Formula	Space group	Functional	Average partial charge on platinum by Bader partitioning [e]	Average partial charge on silver by Bader partitioning [e]	Average partial charge on boron by Bader partitioning [e]
Pt3AgB	Imm2	r2SCAN meta-GGA	-0.28	0.34	0.49